DFT results

Formula	Symmetry	Case	Functional	Result
Ag3Cu2NiIr	Cm	-	PBEsol+DMFT	largest screened d-shell local moment in the paramagnetic phase 0.415 μ_B; maximum instantaneous local moment of a d shell 1.003 μ_B; effective mass enhancement 1.444
GaBN2	Aem2	at 2 GPa	DFT (LDA)	effective mass of electrons 0.75 m0